DFT results

| Compound | Symmetry | Case | Functional | Cell parameter a [Å] | ρ_calc [g/cm³] | Mean distance to the closest neighbouring atom [Å] | Shortest Zn–X distance (X in the first shell) [Å] | Maximum first-shell Zn–neighbour separation r_max [Å] | avg. transverse strain εT [%] | expt. |
|---|---|---|---|---|---|---|---|---|---|---|
| rock salt OZn | Fm3̄m, cubic | -1.5% [111] uniaxial strain | hybrid DFT (HSE06) | 4.265 | 6.968 | 2.133 | 2.133 | 2.133 | 0.422 | OZn (rocksalt, Fm-3m): a = 4.275 Å (high-pressure phase, zero-pressure cell, X-ray diffraction); unstrained OZn (rock salt, Fm-3m): density = 6.91 g/cm³ |